Simulation summary

1. 21R-SiC [R3m], +2% biaxial strain in the (0001) plane: PBEsol lattice strain perpendicular to the (0001) planes -0.403 %
2. Al2PSb [R3m, rhombohedral], +0.5% (0001) biaxial strain: PBE lattice strain perpendicular to the (0001) planes -0.244 %
3. CdHgSSe [R3m], -2% biaxial strain in the (0001) plane: PBEsol lattice strain perpendicular to the (0001) planes 1.839 %
4. Ga5P3As2 [R3m, rhombohedral], -2.25% (0001) biaxial strain: PBE lattice strain perpendicular to the (0001) planes 0.977 %
5. Al2NP [R3m], -0.75% biaxial strain in the (0001) plane: PBE lattice strain perpendicular to the (0001) planes 0.325 %
6. MoSSe [P-6m2, hexagonal], -1.6% (0001) biaxial strain: PBE+D3(BJ) lattice strain perpendicular to the (0001) planes 0.593 %
7. dolomite-type SrB2SnO6, +1% (0001) biaxial strain: PBE lattice strain perpendicular to the (0001) planes -1.173 %
8. GePtS2Se2 [P3m1, trigonal], -1.5% (0001) biaxial strain: PBE+D3(BJ) lattice strain perpendicular to the (0001) planes 2.253 %
9. Cd3S2Se [P3m1], +1.5% biaxial strain in the (0001) plane: PBE lattice strain perpendicular to the (0001) planes -1.284 %
10. La2O3 [P6/mmm], -2% biaxial strain in the (0001) plane: PBEsol lattice strain perpendicular to the (0001) planes 0.845 %
11. AlGa2ScO6 [R3, rhombohedral], -3% (0001) biaxial strain: PBE lattice strain perpendicular to the (0001) planes 2.258 %
12. eta-Hf3N2 [R-3m], -1% biaxial strain in the (0001) plane: r²SCAN lattice strain perpendicular to the (0001) planes 0.614 %